Calculated properties

Task: estimate the RPBE result for the hexagonal LaPt6Ga4 (20-21) surface (P-6m2) (remark: on the Ga side of (20−21), next to Ga, La and Pt).
Answer: activation barrier Ea for N2(ads) dissociation calculated with the RPBE functional 2.97 eV, dissociative adsorption barrier of gas-phase N2 (RPBE) 2.85 eV, RPBE energy of N2 fragments coadsorbed on neighboring sites 2.65 eV and DFT-RPBE transition state energy for dissociative chemisorption of N2 2.855 eV